Simulation summary

dissociation of adsorbed CH3OH to adsorbed CH2OH and H on Rh(211) with 1.7 preadsorbed acetylacetonate ligands per nm², 1.78 nm² cell, acac: acetylacetonate
functional: RPBE//rev-vdW-DF2
remark: the barrier may be too high, as the path starts above the reactants' lowest state; any barrier to entering the layer is left out
transition-state energy relative to the gas-phase reactant: 0.37 eV

α-cristobalite SiO2(101) with 4.9 single silanols per nm², C atom (in C2H5Cl3W; bonded to 3 H and C) of the adsorbed product of the step O-WCl4* + BEt3 → O-WEtCl3* + BEt2Cl (earlier: WCl5 binds at O-H and loses Cl as HCl), coverage 0.61 per nm²
functional: r2SCAN on r2SCAN+rVV10 geometries
remark: the product may have lower forms
Q_Bader of C (ground state): 0.08 e
Bader atomic charge q(C) in the core-hole final state, hole charge counted: -1.06 e
ΔN_Bader of the adsorbate (core-hole state minus ground state, overestimates charge transfer): 0.09

HfO2 (Pca21), C on O's site next to F on O's site, charge +2, spin 1/2, on the O site with 3 Hf at a mean 2.10 Å and the O site with 3 Hf at a mean 2.10 Å, about C1 symmetry, nucleus: Hf with 7 O at 2.04 to 2.21 Å and 1 C at 2.85 Å, 2.85 Å from the atom with the most spin
functional: PBEsol on HSE06 geometries
remark: the electron may be partly the host's own; the isotropic part lacks core polarization
A_iso(¹⁷⁷Hf): 9.39 MHz
¹⁷⁷Hf dipolar HFC A_dip (A∥ = A_iso + 2A_dip): 1.30 MHz

Zn-Mo co-doped wurtzite AlN with 25% Zn and 8.33% Mo on the cation sites, zero pressure, single Al32Zn12Mo4N48 SQS realization, uniform (no nucleation or domain walls) switching through the layered hexagonal structure
functional: HSE06 on r2SCAN+rVV10 geometries
remark: not checked against measurements; an electronic state is unsure; a structure has almost no gap, so the k-mesh may be too coarse; a structure wasn't relaxed in its final electronic state
switching barrier Eb: 208.4 meV per formula unit

Nb2N (P-31m, No. 162), Sn diffusion by exchange with a vacancy, Nb sublattice, paired with V_Nb, rich limits at the elemental references or the onset of spontaneous vacancy formation, other compounds not considered
functional: RPBE on r2SCAN geometries
remark: the same calculation in r2SCAN missed its lab check; diffusion in real samples may be far faster
activation energy for diffusion including vacancy formation in the niobium-rich limit: 5.38 eV
activation energy for diffusion including vacancy formation in the nitrogen-rich limit: 4.16 eV

gaseous Sn(CH2Ph)Cl3, name: (benzyl)trichlorotin
functional: G0W0@ωB97X-D3(BJ)//ωB97X-D3(BJ)
remark: not checked against measurements
BE of occupied level 20 (levels counted from the highest, degeneracies grouped): 24.7 eV
BE of occupied level 21 (levels counted from the highest, degeneracies grouped): 25.5 eV
BE of occupied level 22 (levels counted from the highest, degeneracies grouped): 26.9 eV

Si DB with Si_2O backbonding near the HfO2/Si(001) interface, 0.6 Å into the Si from interface 2, the lower (001) face of Si against HfO2, total charge 0, reaction: Si-H → bare Si + H on a nearby anion
functional: r2SCAN + harmonic transition-state theory
remark: one path at one site in one model; an end point may not be fully relaxed; only H's modes are counted, with one too many at the saddle; no tunnelling; the same calculation in HSE06 missed its lab check
ratio of forward rate constants for H and D, kf(H)/kf(D), at 125 °C: 1.6
ratio of forward rate constants for H and D, kf(H)/kf(D), at 400 °C: 1.3

hafnon (HfSiO4), Sn substituting for Hf (Sn(Hf)), overall spin moment 1 μB when the defect charge is +1, 0 μB when it is 0
functional: DFT-HSE06
remark: such energies were too low in their lab check
Eem^vert (e⁻ capture, initial q = +1): 5.57 eV
vertical valence-band-to-defect transition energy, initial charge +1: 1.68 eV

bare Ru(0001) surface, band of the skeletal bend at C bonded to O, Ru and W (mixed with the skeletal bend at W bonded to four C and four Ru; the lower in wavenumber of 2 such; one mode per cell) at the reacting site after the step W(CO)5* → W(CO)4* + CO* (earlier: W(CO)6 dissociates at its bond to CO), supercell cross-section 1.0 nm²
functional: rev-vdW-DF2
remark: such values missed their lab check in r2SCAN+rVV10; the product may have lower forms
wave number (harmonic): 331 1/cm

reaction Mo(cyclo[CCHCHCHCH])* → Mo* + cyclo[CCHCHCHCH]* on Mo/Si-terminated tetragonal MoSi2(110)
functional: RPBE//rev-vdW-DF2
remark: this method puts whole depositions too far uphill
surface reaction energy ΔE, each adsorbate in its own cell: 1.66 eV

gaseous CHBr3, name: tribromomethane
functional: binary-encounter-Bethe (BEB) theory on Hartree-Fock orbitals with an ωB97M-V threshold
remark: this method missed its lab check
peak electron-impact total ionization cross section (TICS): 13.6 Å²

amorphous phase of In-Ga-Zn-O with 1:3:2 cation stoichiometry, In atom (with a share of the trapped electrons; neighbours O at 2.08, 2.16, 2.24 and 2.35 Å; nearest metal Ga at 2.70 Å; 2.13 Å from the defect) at an O vacancy with one H 3.8 Å away (charge -1; as H on metal; the missing O was bonded to 3 Ga; the metals nearest to the vacant site are Ga at 1.4 Å, In at 2.1 Å, Zn at 2.4 Å, Ga at 3.3 Å and Ga at 3.4 Å)
functional: HSE06 ΔSCF on r2SCAN geometries
remark: not checked against measurements; a learned potential made the glass; metals trap two of the electrons, and in HSE06 such forms are almost never as stable as charge +1; without the cell's charged background, about 0.2 eV higher per unit of positive charge
In 3d XPS binding energy shift vs. the mean over In atoms in the defect-free film: -0.26 eV